Simulation summary

With LDA on r²SCAN+rVV10 geometries, we obtain for a slab model of the tetragonal ZrO₂ (101) surface (P42/nmc, free-standing, 5 cation layers) (reference cell for hkl: 3.6 × 3.6 × 5.2 Å, adsorbate loading per face: 1 HCl per 45 Å²) (remark: not checked against measurements) a surface energy (mean of both faces, relative to the crystal and free HCl at 0 K) of 0.66 J/m², an energy relative to the bulk monoclinic (P21/c) phase and free HCl at 0 K of 242.0 meV per cation, an energy of the crystal that it was cut from relative to the bulk monoclinic (P21/c) phase of 54.7 meV per cation and an energy change from the bare film (per HCl taken up, negative if favorable) of -2.132 eV. With PBEsol on r²SCAN+rVV10 geometries, we obtain for a free-standing Hf₀.₅Zr₀.₅O₂ slab (parent phase: polar orthorhombic Pca21, orientation: (010), cation layers: 6) (P_s along c, interleaved Hf and Zr atomic layers, double-sided HCl adsorption, 2 per side per 27 Å² cell) (remark: not checked against measurements) a surface energy (mean of both faces, relative to the crystal and free HCl at 0 K) of -0.29 J/m², an energy relative to the bulk monoclinic (P21/c) phase and free HCl at 0 K of -25.0 meV per cation, an energy of the crystal that it was cut from relative to the bulk monoclinic (P21/c) phase of 55.2 meV per cation and an energy change from the bare film (per HCl taken up, negative if favorable) of -1.737 eV. With LDA on r²SCAN+rVV10 geometries, we obtain for a free-standing HfO₂ slab (parent phase: polar orthorhombic Pca21, orientation: (010), cation layers: 7) (polar axis along c, clean surfaces) (remark: not checked against measurements) a surface energy (mean of both faces) of 2.27 J/m², an energy relative to the bulk monoclinic (P21/c) phase of 580.6 meV per cation, an energy of the crystal that it was cut from relative to the bulk monoclinic (P21/c) phase of 48.6 meV per cation and a magnitude of the difference between its faces' vacuum levels of 0.18 eV. Calculations on a substrate-free ultrathin film of anatase-type TiO₂ (parent space group I41/amd, (101) orientation, 4 cation layers) (2×1 supercell, 2 × (NH substituted for O) per 39 Å² cell on each surface) with r²SCAN on r²SCAN+rVV10 geometries (remark: not checked against measurements) yield a surface energy (mean of both faces, relative to the crystal and free NH3 and H2O at 0 K) of 1.45 J/m² and an energy change from the bare film (per O replaced by NH, taking up NH3 and giving off H2O, negative if favorable) of 0.947 eV. Calculations on a free-standing (110) film of 10 cation layers cut from zinc blende (F-43m) AlN (2×2 slab with H₂O adsorbed on both sides, 3 per 54 Å² on each, indexed to a 4.4 × 4.4 × 4.4 Å cell) with LDA on r²SCAN+rVV10 geometries (remark: the same calculation in r2SCAN+rVV10 missed its lab check) yield a surface energy (mean of both faces, relative to the crystal and free H2O at 0 K) of -0.58 J/m² and an energy change from the bare film (per H2O taken up, negative if favorable) of -3.553 eV. With RPBE//rev-vdW-DF2, we obtain for the (10-10) surface of Ni2Al3 (space group P-3m1) (outer planes as cut: AlNi/AlNi/Al/AlNi at depths of 0.0/1.2/2.3/3.5 Å, axes: 4.0 × 4.0 × 4.9 Å) (remark: not checked against measurements) a surface energy (at mid-range chemical potentials) of 1.85 J/m². With r²SCAN+rVV10, we obtain for an isolated slab of 4 cation layers cleaved from bulk rutile SnO₂ (P42/mnm) along the (101) plane (pristine surface) (remark: not checked against measurements) a surface energy (mean of both faces) of 1.92 J/m², an energy relative to the bulk rutile (P42/mnm) phase of 816.0 meV per cation and a magnitude of the difference between its faces' vacuum levels of 0.00 eV. Calculations on a free-standing (001) film of 6 cation layers cut from β (C2/m) Ga2O3 (indexed on a 12.2 × 3.0 × 5.8 Å cell, 2×1 cell, with 2 × (O replaced by NH) on each face per 37 Å² cell) with PBEsol on r²SCAN+rVV10 geometries (remark: not checked against measurements) yield a surface energy (mean of both faces, relative to the crystal and free NH3 and H2O at 0 K) of 1.63 J/m², an energy relative to the bulk β (C2/m) phase and free NH3 and H2O at 0 K of 315.1 meV per cation and an energy change from the bare film (per O replaced by NH, taking up NH3 and giving off H2O, negative if favorable) of 0.243 eV. Calculations on a (101̄2)-oriented surface of niobium disilicide (space group No. 181) (outer planes as cut: Si/NbSi/Nb/NbSi at depths of 0.0/0.4/0.8/1.3 Å) with optB88-vdW//rev-vdW-DF2 (remark: not checked against measurements) yield a surface energy (at mid-range chemical potentials) of 2.50 J/m². Calculations on a freestanding (210)-oriented film of rocksalt MgO (Fm-3m, 19 cation layers thick) (pristine surface) with PBEsol on r²SCAN+rVV10 geometries (remark: not checked against measurements) yield a surface energy (mean of both faces) of 1.75 J/m², an energy relative to the bulk rock salt (Fm-3m) phase of 225.0 meV per cation and a magnitude of the difference between its faces' vacuum levels of 0.00 eV.